DFT results

r2SCAN+rVV10 predicts that the ligand transfer O* + CCl4 → O-CCl3* + Cl*, which hands Cl to a top Si atom (originally bonded to 4 O) on amorphous SiO2 with 1.4 free OH per nm² (1.45 nm² cell) (remark: one patch of a glass that a learned potential made; the site is in a strained three-membered ring; the surface is metastable, as it has a lower form) has a d(Cl–Si) of the new bond in the product of 2.07 Å and a d(C–O) of the new bond in the product of 1.35 Å. r2SCAN+rVV10 predicts that the reaction PCl2* → PCl* + Cl* (decomposition of an adsorbed fragment; the group's Cl moves to a surface Si atom that is two bonds from its site, and its P atom bonds to a surface Si atom that is two bonds from its site) at the two atoms of one dimer (Si-PCl2 and Si-Cl) on otherwise unpassivated Si(001)-(2×1) (2.36 nm² slab cell) (remark: a bare dimer is flat rather than buckled in some state) has a new Cl-Si bond length in the product of 2.08 Å and a new P-Si bond length in the product of 2.43 Å.